DFT results

[r2SCAN+rVV10] tetragonal Ag2BiGeTe4 (space group I-42m): Bader partial charge averaged over Ag sites = 0.14 e, Bader partial charge averaged over Bi sites = 0.61 e, Bader partial charge averaged over Ge sites = 0.41 e, Bader partial charge averaged over Te sites = -0.33 e
[r2SCAN+rVV10] Pd2SbTe2 (space group P63/mmc): E_f = -0.39 eV atom⁻¹